NbSeS in P321 / r²SCAN+rVV10 (remark: the magnetic order is undecided) / largest local moment: 0.46 Bohr magnetons / saturation magnetization: 0.15 T / abs(P(E_F)): 71 % / energy change from FM to the most stable non-FM ordering: 1 meV per magnetic atom
CuNiO2 in R-3m, reaction: release_O2 / the RPA on a reaction (on r²SCAN's orbitals, with some energies from r²SCAN) (remark: from its rivals) / reaction energy for O2 release in the random phase approximation: 2.39 eV per molecule
CsRh3O6(100) in C2/m / r²SCAN / E_surf: 0.82 J/m2
Ti2GaGe in P4/mmm / DFT-LDA / formation energy from the elements: -0.54 eV atom⁻¹
GaSiAsS in R3m / HSE06+D3 / total magnetic moment per atom: 0.00 Bohr magnetons per atom
Hf2HTe in P4/nmm, (001) surface, slab: large / the study of adsorption in BEEF-vdW (on RPBE's structures) / BEEF-vdW error estimate for E_ads(H): 0.16 eV / BEEF-vdW error estimate for E_ads(S): 0.13 eV / Bayesian error estimate (BEEF-vdW) for the difference in hydrogen and sulfur adsorption energies: 0.16 eV
Mg4Zr4Ta2Mo6In2C9 in C2/m / r²SCAN / elastic shear modulus: 96 GPa / tensile modulus: 237 GPa
LaPt2B2C in I4/mmm, (112) surface / BEEF-vdW, on RPBE's structures / BEEF-vdW hydrogen adsorption energy E_ads: -0.11 eV / adsorption energy ΔE_ads of CH3 calculated with the BEEF-vdW functional: 0.34 eV / difference in adsorption energies (H minus CH3) at the BEEF-vdW level: -0.45 eV
AgMgGe22O46 in P-1 / r²SCAN / calculated band gap: 0.93 eV
Zr3Te2 in I4/mmm, (001) surface / DFT-LDA / work function Φ: 4.33 eV
RuP (ruthenium monophosphide) in P-1 / r²SCAN / elastic shear modulus: 104 GPa / tensile modulus: 269 GPa
Cs6RbSiAs7S15 in P-1 / r²SCAN+rVV10 / K_0: 13 GPa